First-principles data

r²SCAN+rVV10 run on Pbcn W2C(010) on P-31m CaSb2O6(10-11) (remark: this method failed a lab check: work of separation) finished: work of interfacial separation = 3.08 J m⁻²
r²SCAN+rVV10 run on Fm-3m KBr(100) on Pn-3m SiC2N4(100) finished: work of interfacial separation = 0.593 J m⁻², shortest interatomic distance across the interface = 2.34 Å, interface dipole barrier = -2.49 eV
r²SCAN+rVV10 run on P21/c Ba3As14(010) on Pm-3m BaSnO3(110) finished: work of interfacial separation = 0.921 J m⁻², shortest interatomic distance across the interface = 1.90 Å, interface dipole barrier = 0.551 eV
r²SCAN+rVV10 with HSE06 band edges run on YF3(010) [Pnma] grown on Cu3NbS4(110) [P-43m] finished: Ev(film) - Ev(substrate) = -5.42 eV, Ec(film) - Ec(substrate) = 2.31 eV
r²SCAN+rVV10 with HSE06 band edges run on P3121 AlPO4(0001) on Fm-3m PbPo(111) finished: Ev(film) - Ev(substrate) = -4.38 eV, Ec(film) - Ec(substrate) = 3.32 eV
r²SCAN+rVV10 run on monolayer WSi2N4 on Ru(0001) finished: work per unit area to rigidly separate the interface = 0.499 J m⁻², monolayer–substrate separation = 3.13 Å, work function Φ of the contact = 4.99 eV, vacuum level (VL) shift due to the added sheet = -1.20 eV
DFT-r2SCAN run on amorphous SiO2–HfO2 dielectric stack incorporating a layer of Pm–W–O with cation fractions of 75% Pm and 25% W (remark: a learned potential made the glass) finished: change in threshold voltage = -0.418 V, added stack thickness Δt = 3.04 Å, energy per cation relative to the crystalline oxide = -0.319 eV
r²SCAN+rVV10 run on Nb3Au(110) [Pm-3n] deposited on ScNiBi(110) [F-43m] (remark: this method failed a lab check: work of separation) finished: work of interfacial separation = 2.71 J m⁻²
r²SCAN+rVV10 with HSE06 band edges run on SrN6(113) [Fddd] grown on CuGaS2(101) [I-42d] finished: Ev(film) - Ev(substrate) = -2.08 eV, Ec(film) - Ec(substrate) = 0.647 eV
r²SCAN+rVV10 with HSE06 band edges run on P-4m2 InGaSb2(100) [zincblende (110)] on R3m BaTiO3(11-20), fit 2 finished: Ev(film) - Ev(substrate) = 3.05 eV, Ec(film) - Ec(substrate) = -0.507 eV
r²SCAN+rVV10 with HSE06 band edges run on BAs(110) [F-43m] with a MoTe2(001) [P21/m] overlayer (remark: this method failed a lab check: a barrier's change between two metals on one substrate) finished: ΦBn = 1.09 eV, ΦBp = 0.668 eV
r²SCAN+rVV10 with HSE06 band edges run on SrTiO3(100) [Pm-3m] with a Sn(100) [I41/amd] overlayer (remark: this method failed a lab check: a barrier's change between two metals on one substrate) finished: ΦBn = 0.448 eV, ΦBp = 2.89 eV
r²SCAN+rVV10 with HSE06 band edges run on Ca4As2O(001) [I4/mmm] grown on AlSb(110) [F-43m] finished: Ev(film) - Ev(substrate) = -0.328 eV, Ec(film) - Ec(substrate) = -0.0226 eV
r²SCAN with HSE06 band edges run on Hf3Si2/Ge(110) metal-semiconductor junction finished: ΦBn = 0.541 eV, ΦBp = 0.112 eV
r²SCAN+rVV10 run on MgMoN2(0001) [P63/mmc] deposited on CuInSe2(103) [I-42d], fit 2 finished: work of interfacial separation = 1.85 J m⁻², shortest interatomic distance across the interface = 2.16 Å, interface dipole barrier = -2.12 eV
r²SCAN+rVV10 run on SrTiO3(110) [Pm-3m] deposited on Si(110) [Fd-3m], fit 2 finished: work of interfacial separation = 1.80 J m⁻², shortest interatomic distance across the interface = 1.71 Å, interface dipole barrier = -1.22 eV